1. N occupying the oxygen site in amorphous 2:1:1 In-Ga-Zn oxide, at an O site originally bonded to Ga at 1.87 Å, In at 2.10 Å, In at 2.25 Å: HSE06 (remark: a learned potential made the glass; not checked against measurements, and a related check on crystals missed; one site in one model) ΔE_rxn of O vacancy filling (½N2 reference, charge 0 → -1, E_F = E_C, negative when favored) 0.35 eV, ΔE_rxn of O vacancy filling (½N2 reference, charge +2 → -1, E_F = E_C, negative when favored) 0.62 eV